Simulation summary

rhombohedral Li2TaNbO6 [R3]
functional: HSE06
calculated band gap: 5.15 eV

monoclinic HfTaNbWC4 [Cm], -1.5% strain applied along the [001] axis
functional: HSE06
calculated band gap: 0.00 eV

trigonal Na2IrF6 (sodium hexafluoroiridate(IV)) [P-31m], at 10 GPa
functional: PBEsol
density of states within about 0.2 eV of the Fermi level: 0.791 states/eV per atom
spin polarisation near the Fermi level: -98.96 %
largest spin moment on one atom: 0.476 μB

hexagonal Na2SeS [P63mc], (10-10)-plane biaxial strain: -1.6%
functional: HSE06
calculated smallest direct gap: 1.887 eV
energy relative to the unstrained cell: 2.441 meV/atom
mean in-plane stress, positive in tension: -0.789 GPa

TiCo6Ge6 [P6/mmm], -2.25% uniaxial strain along [0001], other dimensions held
functional: OFR2
density of states within about 0.4 eV of the Fermi level: 0.660 states/eV per atom

tetragonal Rb2SnClBr5 [I4mm]
functional: HSE06
calculated smallest direct gap: 2.690 eV

Hg3STe2 [P3m1]
functional: Stillinger-Weber (force field)
elastic constant C44: 14.79 GPa
Poisson's ratio (Hill average): 0.351
longitudinal speed of sound in a polycrystal: 2.951 km/s
transverse speed of sound in a polycrystal: 1.413 km/s
elastic Debye temperature: 151.4 K

tetragonal Ta2PdSb3 [P-4m2]
functional: BLYP
bulk modulus: 110 GPa

cubic VPt7 [Fm-3m]
functional: LDA
calculated band gap: 0.00 eV

monoclinic YTaO4 (yttrium tantalate) [P21]
functional: SevenNet-0+D3(BJ) (machine-learned potential)
lowest optical phonon at the zone centre (negative if imaginary): 97.32 cm⁻¹

cubic Cu7Ag [Fm-3m]
functional: r2SCAN
volume: 12.2 Å³ per atom

tetragonal ZrNi2Ge3 [I4/mmm]
functional: r2SCAN
volume: 15.3 Å³ per atom